{"compound": "KRbHg7", "space_group": "P3m1", "method": "r2SCAN", "remark": "doubtful: it includes the strain energy of another functional's geometry", "mixing energy relative to Rb2Hg7 and K2Hg7 in the P-3m1 structure [meV per atom]": 1.534}